Computed values

[SevenNet-0 (machine-learned potential)] HfTi2Ru3Fe3Ge3 in No. 44: enthalpy of formation = -0.53 eV/atom
[BEEF-vdW] KCu2SbSe4 in No. 121: D(E) averaged from about 0.2 eV below to about 0.2 eV above E_F = 0.123 states/eV per atom
[DFT (r2SCAN)] SrCa3Au4Sb4 in No. 42: avg. distance from Ca to its 12 NNs = 3.444 Å
[DFT (r2SCAN)] YCo3B2 in No. 191: c-axis resistivity scaling figure of merit (ρ_0λ) = 4.615 10⁻¹⁶ Ω m²
[optPBE-vdW] TiRhPdAg in No. 47: D(E) averaged from about 0.2 eV below to about 0.2 eV above E_F = 0.404 states/eV per atom, average electron speed at the Fermi level = 2.689 10⁵ m/s
[PBEsol+DMFT] Cr4N in No. 65: maximum PM-phase persistent d-shell moment = 0.537 Bohr magnetons, instantaneous d-shell moment (maximum over sites) = 2.127 Bohr magnetons, quasiparticle mass enhancement factor m*/m_b = 1.525
[DFT (r2SCAN)] Sn3InO in No. 221, biaxial ε_∥ = +2%, (001) plane: volume = 23.6 Å³ per atom
[DFT-PBEsol] BaAuSn2Ge in No. 107: computed band gap E_g = 0.00 eV
[DFT-PBEsol] Sr2YFeO6 in Fm-3m (remark: not the ground state; doubtful: the gap is so narrow that the bands may be inverted): orientationally averaged effective hole mass (harmonic average) = 1.314 m_0
[PET-OMat-S (machine-learned potential)] SrMgRh2Ge2 in No. 164: enthalpy of formation = -0.67 eV/atom
[MACE-MPA-0 (machine-learned potential)] KPd2H in No. 227: enthalpy of formation = -0.23 eV/atom
[PET-MAD-S 1.6 (machine-learned potential)] GaAl2P2As in No. 119, uniaxially strained by +4.5% along [110]: E_strain = 11.12 meV per atom, uniaxial stress (+ tensile, − compressive) = 3.886 GPa
[DFT-PBEsol] Mg2Cd2SSe3 in P3m1, +2% biaxial strain in the (11-20) plane: lowest zone-centre optic mode frequency (negative when imaginary) = 31.43 cm⁻¹
[OFR2] Ti2AlC in No. 166: D(E) averaged from about 0.2 eV below to about 0.2 eV above E_F = 0.357 states/eV per atom, average electron speed at the Fermi level = 4.169 10⁵ m/s
[PBEsol on HSE06 bands + SOC] YScAlN3 in No. 156, uniaxially strained by +1.6% along [1-100]: mean mobility of electrons over crystal directions at room temperature = 465.1 cm²/Vs, electron mobility parallel to the applied stress at room temperature = 453.4 cm²/Vs, average μ_e perpendicular to the stress direction at room temperature = 471.0 cm²/Vs, hole mobility at room temperature averaged over x, y and z = 310.3 cm²/Vs, hole mobility parallel to the applied stress at room temperature = 221.1 cm²/Vs, μ_p (⊥ stress, avg., 300 K) = 354.9 cm²/Vs
[DD-PBE0] Sr4P2HBr in No. 166: computed band gap E_g = 2.65 eV
[CHGNet 0.3.0 (machine-learned potential)] Fe7Al2 in P-3m1, at 6 GPa: lowest zone-centre optic mode frequency (negative when imaginary) = 76.62 cm⁻¹
[DFT-PBEsol] K2Sn2Se5S in No. 1: computed band gap E_g = 0.91 eV
[AM05] Zn2IBr3 in P-4m2: D(E) averaged from about 0.2 eV below to about 0.2 eV above E_F = 0.193 states/eV per atom
[DFT (r2SCAN)] Mg2SnGeO6 in No. 12: conduction-band effective mass = 0.29 m_0
[DD-RSH-CAM] In4Al3P6Sb in No. 8, +1.5% shear, axes [001] and [010]: computed band gap E_g = 1.79 eV
[PET-OMAD-S (machine-learned potential)] AgRhSe2 in No. 166: Hill shear modulus = 8.98 GPa, Young's modulus E in the Hill approximation = 26.00 GPa, single-crystal elastic constant C11 = 108.0 GPa, single-crystal elastic constant C12 = 72.65 GPa, single-crystal elastic constant C13 = 73.33 GPa, single-crystal elastic constant C33 = 95.66 GPa
[DFT-PBEsol] Cu2Al2SeSTe2 in No. 5, uniaxially strained by -1.5% along [010]: E_strain = 0.755 meV per atom, uniaxial stress (+ tensile, − compressive) = -0.688 GPa
[DFT (r2SCAN)] TaNbCo6Al4 in I4/mmm, -2.25% biaxial strain in the (001) plane: out-of-plane strain ε_⊥ for the (001) orientation = 1.906 %